DFT results

Q: What does r²SCAN give for ordered CoGa0.5Al0.5 (Fm-3m, #225)?
A: The lattice constant a is 5.662 Å, the density is 7.852 g/cm³ and the mean distance to the nearest neighbour is 2.452 Å.